Relaxed structures from a DFT study of SiHCl2 adsorbed on Ru/Si-terminated CsCl-type RuSi(110) precovered with 3.1 PF3 per nm²

They can include metastable forms and reference structures, such as a clean host or a free molecule. Learned potentials proposed many of the starting structures, and made any amorphous part.

A slab (Cl2F9HP3Ru32Si33), relaxed in rev-vdW-DF2 with the first 32 atoms held:
80
Lattice="10.1525 0 0 -3.3842 9.5719 0 0 0 22.5" pbc="T T F"
Ru 0.846 1.196 6
Si 3.384 1.196 6
Ru 5.922 1.196 6
Si 8.46 1.196 6
Si 0 3.59 6
Ru 2.538 3.59 6
Si 5.076 3.59 6
Ru 7.614 3.59 6
Ru -0.846 5.982 6
Si 1.692 5.982 6
Ru 4.23 5.982 6
Si 6.768 5.982 6
Si -1.692 8.375 6
Ru 0.846 8.375 6
Si 3.384 8.375 6
Ru 5.922 8.375 6
Si 0 0 8.072
Ru 2.538 0 8.072
Si 5.076 0 8.072
Ru 7.614 0 8.072
Ru -0.846 2.393 8.072
Si 1.692 2.393 8.072
Ru 4.23 2.393 8.072
Si 6.768 2.393 8.072
Si -1.692 4.786 8.072
Ru 0.846 4.786 8.072
Si 3.384 4.786 8.072
Ru 5.922 4.786 8.072
Ru -2.538 7.179 8.072
Si 0 7.179 8.072
Ru 2.538 7.179 8.072
Si 5.076 7.179 8.072
Ru 0.783 1.236 10.126
Si 3.372 1.179 10.121
Ru 5.9 1.213 10.097
Ru 2.56 3.575 10.097
Ru -0.91 6.026 10.137
Ru 0.905 8.329 10.126
Ru 5.984 8.33 10.137
Si 8.45 1.169 10.158
Si 0.01 3.607 10.165
Si 5.078 3.592 10.202
Ru 7.63 3.583 10.176
Si 1.67 5.963 10.158
Ru 4.22 5.994 10.177
Si 6.763 5.974 10.209
Si -1.675 8.4 10.156
Si 3.397 8.39 10.165
Ru 2.562 0.032 12.063
Ru 0.825 4.785 12.091
Ru 4.235 9.552 12.091
Si 5.09 0.077 12.249
Si 6.822 2.32 12.205
Si 1.759 2.431 12.248
Ru 4.255 2.431 12.194
Si 3.298 4.812 12.206
Si -0.009 7.182 12.206
Si -3.378 9.565 12.206
Ru 5.914 4.77 12.289
Si 8.461 4.777 12.251
Si 5.067 7.175 12.251
Ru -0.808 2.374 12.356
Ru -2.517 7.211 12.351
Ru 2.509 7.206 12.356
H 5.883 4.72 14.041
Si 4.902 3.34 14.259
P -0.558 2.242 14.559
P -2.445 7.316 14.574
P 2.292 7.399 14.559
F 0.896 2.083 15.162
F -1.635 8.49 15.249
F 1.639 8.71 15.157
F 8.944 1.033 15.336
F 1.378 6.373 15.334
F -1.829 6.124 15.4
F 6.374 7.47 15.399
F -1.023 3.417 15.494
F 3.551 7.37 15.499
Cl 6.153 2.323 15.574
Cl 3.535 4.191 15.576

A slab (Cl2F9HP3Ru32Si33), relaxed in rev-vdW-DF2 with the first 32 atoms held:
80
Lattice="10.1525 0 0 -3.3842 9.5719 0 0 0 22.5" pbc="T T F"
Ru 0.846 1.196 6
Si 3.384 1.196 6
Ru 5.922 1.196 6
Si 8.46 1.196 6
Si 0 3.59 6
Ru 2.538 3.59 6
Si 5.076 3.59 6
Ru 7.614 3.59 6
Ru -0.846 5.982 6
Si 1.692 5.982 6
Ru 4.23 5.982 6
Si 6.768 5.982 6
Si -1.692 8.375 6
Ru 0.846 8.375 6
Si 3.384 8.375 6
Ru 5.922 8.375 6
Si 0 0 8.072
Ru 2.538 0 8.072
Si 5.076 0 8.072
Ru 7.614 0 8.072
Ru -0.846 2.393 8.072
Si 1.692 2.393 8.072
Ru 4.23 2.393 8.072
Si 6.768 2.393 8.072
Si -1.692 4.786 8.072
Ru 0.846 4.786 8.072
Si 3.384 4.786 8.072
Ru 5.922 4.786 8.072
Ru -2.538 7.179 8.072
Si 0 7.179 8.072
Ru 2.538 7.179 8.072
Si 5.076 7.179 8.072
Ru 0.908 1.157 10.142
Ru 7.571 3.617 10.114
Ru -0.786 5.945 10.123
Ru 4.271 5.95 10.114
Si 6.786 6.008 10.14
Si -1.702 8.361 10.149
Ru 0.789 8.42 10.142
Ru 5.867 8.42 10.124
Si 3.387 1.2 10.197
Ru 5.951 1.171 10.162
Si 8.479 1.212 10.158
Si -0.015 3.566 10.166
Ru 2.503 3.608 10.162
Si 5.077 3.591 10.196
Si 1.701 6.005 10.158
Si 3.367 8.354 10.166
Ru 9.307 2.383 12.095
Ru -2.528 7.195 12.067
Ru 2.531 7.174 12.095
Si 0.021 0.007 12.218
Si 6.825 2.322 12.225
Ru 4.289 2.482 12.225
Si 3.296 4.815 12.225
Si 8.409 4.762 12.204
Si 5.072 7.121 12.204
Si 0.001 7.201 12.217
Si 5.096 0.028 12.26
Si 1.71 2.421 12.259
Ru 5.944 4.813 12.259
Ru 4.256 9.519 12.35
Ru 2.545 0.003 12.36
Ru 0.785 4.796 12.35
H 6.044 4.948 13.951
Si 5.03 3.531 14.229
P 0.461 4.919 14.55
P 4.486 9.254 14.548
P -0.915 9.496 14.584
F -1.009 5.155 15.091
F 5.239 7.967 15.087
F -1.591 8.249 15.277
F 8.704 0.731 15.376
F 1.712 1.049 15.385
F 1.141 6.081 15.37
F 0.421 9.512 15.417
F 0.804 3.707 15.487
F 3.228 9.129 15.48
Cl 6.403 2.709 15.569
Cl 3.807 4.573 15.564

A slab (Cl2F9HP3Ru32Si33), relaxed in rev-vdW-DF2 with the first 32 atoms held:
80
Lattice="10.1525 0 0 -3.3842 9.5719 0 0 0 22.5" pbc="T T F"
Ru 0.846 1.196 6
Si 3.384 1.196 6
Ru 5.922 1.196 6
Si 8.46 1.196 6
Si 0 3.59 6
Ru 2.538 3.59 6
Si 5.076 3.59 6
Ru 7.614 3.59 6
Ru -0.846 5.982 6
Si 1.692 5.982 6
Ru 4.23 5.982 6
Si 6.768 5.982 6
Si -1.692 8.375 6
Ru 0.846 8.375 6
Si 3.384 8.375 6
Ru 5.922 8.375 6
Si 0 0 8.072
Ru 2.538 0 8.072
Si 5.076 0 8.072
Ru 7.614 0 8.072
Ru -0.846 2.393 8.072
Si 1.692 2.393 8.072
Ru 4.23 2.393 8.072
Si 6.768 2.393 8.072
Si -1.692 4.786 8.072
Ru 0.846 4.786 8.072
Si 3.384 4.786 8.072
Ru 5.922 4.786 8.072
Ru -2.538 7.179 8.072
Si 0 7.179 8.072
Ru 2.538 7.179 8.072
Si 5.076 7.179 8.072
Ru 5.859 1.244 10.136
Ru 2.597 3.55 10.134
Ru 7.679 3.541 10.137
Ru -0.882 6.006 10.106
Ru 4.168 6.023 10.134
Si 6.761 5.969 10.146
Ru 5.952 8.35 10.1
Ru 0.827 1.215 10.157
Si 3.374 1.181 10.204
Si 8.447 1.174 10.164
Si 0.014 3.607 10.163
Si 5.095 3.617 10.163
Si 1.672 5.96 10.163
Si -1.676 8.396 10.196
Ru 0.873 8.361 10.16
Si 3.392 8.393 10.163
Ru 0.834 4.774 12.092
Ru 5.952 4.808 12.079
Ru 4.207 9.567 12.089
Ru 2.56 0.002 12.209
Si 5.09 0.017 12.238
Si 1.7 2.413 12.23
Si 6.775 2.387 12.213
Si 3.377 4.796 12.21
Si 0 7.127 12.219
Ru -2.525 7.214 12.227
Si 5.109 7.201 12.243
Si 6.71 9.541 12.192
Si -1.681 4.816 12.267
Ru -0.831 2.366 12.354
Ru 4.244 2.445 12.35
Ru 2.542 7.164 12.355
P 9.205 2.338 14.569
P 4.387 2.642 14.564
P 2.619 7.108 14.571
Si -2.313 7.497 14.567
Cl -1.163 9.372 14.785
F 5.111 3.917 15.155
F 9.164 0.946 15.317
F 7.962 2.983 15.299
F 2.225 5.777 15.319
F 4 7.351 15.303
F 5.15 1.553 15.413
F 3.083 2.729 15.445
F 0.183 3.015 15.428
F 1.759 8.108 15.429
H 6.708 7.79 15.491
Cl -1.141 6.158 15.663

A slab (Cl2F9HP3Ru32Si33), relaxed in rev-vdW-DF2 with the first 32 atoms held:
80
Lattice="10.1525 0 0 -3.3842 9.5719 0 0 0 22.5" pbc="T T F"
Ru 0.846 1.196 6
Si 3.384 1.196 6
Ru 5.922 1.196 6
Si 8.46 1.196 6
Si 0 3.59 6
Ru 2.538 3.59 6
Si 5.076 3.59 6
Ru 7.614 3.59 6
Ru -0.846 5.982 6
Si 1.692 5.982 6
Ru 4.23 5.982 6
Si 6.768 5.982 6
Si -1.692 8.375 6
Ru 0.846 8.375 6
Si 3.384 8.375 6
Ru 5.922 8.375 6
Si 0 0 8.072
Ru 2.538 0 8.072
Si 5.076 0 8.072
Ru 7.614 0 8.072
Ru -0.846 2.393 8.072
Si 1.692 2.393 8.072
Ru 4.23 2.393 8.072
Si 6.768 2.393 8.072
Si -1.692 4.786 8.072
Ru 0.846 4.786 8.072
Si 3.384 4.786 8.072
Ru 5.922 4.786 8.072
Ru -2.538 7.179 8.072
Si 0 7.179 8.072
Ru 2.538 7.179 8.072
Si 5.076 7.179 8.072
Ru 5.908 1.206 10.105
Ru 2.551 3.579 10.105
Ru -0.856 5.989 10.089
Ru 5.932 8.369 10.089
Ru 0.849 1.196 10.169
Si 3.382 1.193 10.162
Si 8.454 1.172 10.153
Si 0.013 3.613 10.167
Si 5.079 3.593 10.191
Ru 7.625 3.585 10.163
Si 1.672 5.968 10.153
Ru 4.223 5.991 10.164
Si 6.776 5.992 10.169
Si -1.707 8.354 10.166
Ru 0.846 8.378 10.17
Si 3.402 8.396 10.167
Ru 0.829 4.807 12.107
Ru 7.61 7.173 12.121
Ru 4.255 9.563 12.107
Si 5.085 0.061 12.222
Si 6.814 2.328 12.203
Si 1.747 2.422 12.222
Ru 4.259 2.435 12.18
Si 3.308 4.806 12.203
Si 8.444 4.809 12.239
Si 0.002 7.157 12.213
Si 5.104 7.17 12.238
Si 6.747 9.566 12.213
Ru -0.813 2.416 12.33
Ru 5.909 4.763 12.286
Ru 2.55 7.217 12.33
Ru -0.87 9.537 12.333
H 5.914 4.774 14.024
Si 4.917 3.361 14.244
P -0.637 2.567 14.535
P 2.635 7.432 14.535
P -1.003 9.348 14.538
F 0.806 2.655 15.18
F -0.505 8.023 15.242
F 2.236 8.821 15.18
F -2.418 9.373 15.243
F -1.236 3.815 15.291
F 4.013 7.284 15.29
F 3.109 0.807 15.476
F 8.955 1.429 15.461
F 1.751 6.522 15.462
Cl 6.168 2.366 15.57
Cl 3.568 4.207 15.578

A slab (Cl2F9HP3Ru32Si33), relaxed in rev-vdW-DF2 with the first 32 atoms held:
80
Lattice="10.1525 0 0 -3.3842 9.5719 0 0 0 22.5" pbc="T T F"
Ru 0.846 1.196 6
Si 3.384 1.196 6
Ru 5.922 1.196 6
Si 8.46 1.196 6
Si 0 3.59 6
Ru 2.538 3.59 6
Si 5.076 3.59 6
Ru 7.614 3.59 6
Ru -0.846 5.982 6
Si 1.692 5.982 6
Ru 4.23 5.982 6
Si 6.768 5.982 6
Si -1.692 8.375 6
Ru 0.846 8.375 6
Si 3.384 8.375 6
Ru 5.922 8.375 6
Si 0 0 8.072
Ru 2.538 0 8.072
Si 5.076 0 8.072
Ru 7.614 0 8.072
Ru -0.846 2.393 8.072
Si 1.692 2.393 8.072
Ru 4.23 2.393 8.072
Si 6.768 2.393 8.072
Si -1.692 4.786 8.072
Ru 0.846 4.786 8.072
Si 3.384 4.786 8.072
Ru 5.922 4.786 8.072
Ru -2.538 7.179 8.072
Si 0 7.179 8.072
Ru 2.538 7.179 8.072
Si 5.076 7.179 8.072
Ru 5.859 1.243 10.137
Ru 2.597 3.55 10.134
Ru 7.679 3.541 10.137
Ru -0.882 6.006 10.106
Ru 4.168 6.023 10.134
Si 6.762 5.969 10.146
Ru 5.952 8.35 10.1
Ru 0.826 1.215 10.157
Si 3.373 1.181 10.204
Si 8.447 1.174 10.163
Si 0.014 3.607 10.164
Si 5.095 3.617 10.162
Si 1.672 5.961 10.163
Si -1.676 8.395 10.196
Ru 0.873 8.361 10.161
Si 3.392 8.393 10.163
Ru 0.835 4.775 12.092
Ru 5.953 4.808 12.079
Ru 4.208 9.568 12.089
Ru 2.56 0.002 12.208
Si 5.089 0.016 12.239
Si 1.7 2.413 12.228
Si 6.775 2.388 12.214
Si 3.378 4.797 12.21
Si 0.001 7.127 12.219
Ru -2.525 7.214 12.228
Si 5.11 7.201 12.242
Si 6.711 9.541 12.191
Si -1.68 4.816 12.268
Ru -0.831 2.365 12.354
Ru 4.244 2.444 12.35
Ru 2.544 7.166 12.355
P 9.207 2.331 14.569
P 4.384 2.639 14.564
P 2.628 7.118 14.571
Si -2.301 7.484 14.568
Cl -1.171 9.371 14.784
F 5.11 3.913 15.155
F 9.158 0.938 15.312
F 7.968 2.981 15.301
F 2.245 5.788 15.326
F 4.009 7.373 15.298
F 5.143 1.55 15.414
F 3.08 2.729 15.443
F 0.189 2.999 15.429
F 1.765 8.118 15.428
H 6.722 7.76 15.501
Cl -1.104 6.16 15.657

A slab (F9P3Ru32Si32), relaxed in rev-vdW-DF2 with the first 32 atoms held:
76
Lattice="10.1525 0 0 -3.3842 9.5719 0 0 0 22.5" pbc="T T F"
Ru 0.846 1.196 6
Si 3.384 1.196 6
Ru 5.922 1.196 6
Si 8.46 1.196 6
Si 0 3.59 6
Ru 2.538 3.59 6
Si 5.076 3.59 6
Ru 7.614 3.59 6
Ru -0.846 5.982 6
Si 1.692 5.982 6
Ru 4.23 5.982 6
Si 6.768 5.982 6
Si -1.692 8.375 6
Ru 0.846 8.375 6
Si 3.384 8.375 6
Ru 5.922 8.375 6
Si 0 0 8.072
Ru 2.538 0 8.072
Si 5.076 0 8.072
Ru 7.614 0 8.072
Ru -0.846 2.393 8.072
Si 1.692 2.393 8.072
Ru 4.23 2.393 8.072
Si 6.768 2.393 8.072
Si -1.692 4.786 8.072
Ru 0.846 4.786 8.072
Si 3.384 4.786 8.072
Ru 5.922 4.786 8.072
Ru -2.538 7.179 8.072
Si 0 7.179 8.072
Ru 2.538 7.179 8.072
Si 5.076 7.179 8.072
Ru 0.795 1.24 10.132
Ru 5.865 1.237 10.148
Ru 2.595 3.549 10.148
Ru 7.667 3.546 10.132
Ru -0.852 5.987 10.089
Ru 4.172 6.017 10.132
Ru 0.905 8.341 10.132
Ru 5.928 8.371 10.089
Si 3.367 1.172 10.177
Si 8.45 1.174 10.166
Si 0.013 3.614 10.166
Si 5.094 3.614 10.174
Si 1.675 5.965 10.165
Si 6.771 5.986 10.165
Si -1.696 8.371 10.167
Si 3.403 8.396 10.166
Ru 7.622 0.002 12.109
Ru 0.844 4.795 12.108
Ru 5.94 4.811 12.091
Ru 7.612 7.177 12.126
Ru -0.862 9.547 12.095
Si 1.687 2.365 12.215
Si 6.768 2.412 12.214
Si 3.402 4.792 12.214
Si 1.668 9.558 12.215
Ru -0.842 2.398 12.333
Si -1.7 4.811 12.271
Si -0.031 7.172 12.267
Ru 2.543 7.181 12.333
Si 5.101 7.179 12.272
Si 6.773 9.541 12.269
Ru 4.23 2.396 12.364
P -0.82 2.433 14.55
P 4.253 2.406 14.582
P 2.544 7.211 14.551
F -0.12 3.641 15.288
F 5.003 3.564 15.342
F 1.228 7.568 15.345
F 3.517 8.201 15.303
F 4.889 1.191 15.366
F -0.133 1.266 15.36
F 2.892 2.473 15.381
F 7.971 2.458 15.351
F 2.913 5.901 15.354
